MgSc3O (Pm-3m) was studied in SevenNet-l3i5 (machine-learned potential), where its polycrystalline longitudinal sound velocity equals 6.836 km/s, its polycrystalline shear wave velocity equals 3.400 km/s and its θ_D from the mean sound velocity equals 433.1 K.

cubic Ba₂TaNbO₆ (Fm3̄m, cubic) was studied in r²SCAN, where its polycrystalline longitudinal sound velocity equals 6.424 km/s, its polycrystalline shear wave velocity equals 3.572 km/s and its θ_D from the mean sound velocity equals 494.0 K.

cubic TaTiWMo (F4̄3m, cubic) was studied in PET-OMAD-S (machine-learned potential), where its polycrystalline longitudinal sound velocity equals 4.316 km/s, its polycrystalline shear wave velocity equals 1.699 km/s and its θ_D from the mean sound velocity equals 227.7 K.

Within GFN1-xTB (tight binding), orthorhombic SnSi₅C₆ (Pmm2, orthorhombic) is found to have a polycrystalline longitudinal sound velocity of 9.542 km/s, a polycrystalline shear wave velocity of 5.581 km/s and a θ_D from the mean sound velocity of 815.1 K.

Within PBEsol, orthorhombic YRu₂RhB₂ (Cmmm, orthorhombic) is found to have a polycrystalline longitudinal sound velocity of 6.642 km/s, a polycrystalline shear wave velocity of 3.638 km/s and a θ_D from the mean sound velocity of 515.7 K.

Within PET-OMAD-S (machine-learned potential), cubic TaNbWMo (F4̄3m, cubic) is found to have a polycrystalline longitudinal sound velocity of 4.578 km/s, a polycrystalline shear wave velocity of 2.025 km/s and a θ_D from the mean sound velocity of 267.6 K.

Within PBEsol, monoclinic CaMgCdSb₂ (Cm, monoclinic) is found to have a polycrystalline longitudinal sound velocity of 3.943 km/s, a polycrystalline shear wave velocity of 2.253 km/s and a θ_D from the mean sound velocity of 246.1 K.

Within PET-MAD-S 1.6 (machine-learned potential), In3Ga3Sb2As3P (Cm) is found to have a polycrystalline longitudinal sound velocity of 4.169 km/s, a polycrystalline shear wave velocity of 2.329 km/s and a θ_D from the mean sound velocity of 257.3 K.

Within PBEsol, orthorhombic Pb₄O₂F₂IBr (Cmm2, orthorhombic) is found to have a polycrystalline longitudinal sound velocity of 2.681 km/s, a polycrystalline shear wave velocity of 1.442 km/s and a θ_D from the mean sound velocity of 170.1 K.

Within PBEsol, monoclinic Pb₃Zn₂SeSTe₃ (Cm, monoclinic) is found to have a polycrystalline longitudinal sound velocity of 2.370 km/s, a polycrystalline shear wave velocity of 1.253 km/s and a θ_D from the mean sound velocity of 133.6 K.

Within HSE12s, orthorhombic YScAg₂S₄ (Cmm2, orthorhombic) is found to have a polycrystalline longitudinal sound velocity of 4.990 km/s, a polycrystalline shear wave velocity of 2.712 km/s and a θ_D from the mean sound velocity of 328.6 K.

cubic Mo₆AlSn (Pm3̄, cubic) was studied in r²SCAN, where its polycrystalline longitudinal sound velocity equals 6.489 km/s, its polycrystalline shear wave velocity equals 3.601 km/s and its θ_D from the mean sound velocity equals 474.9 K.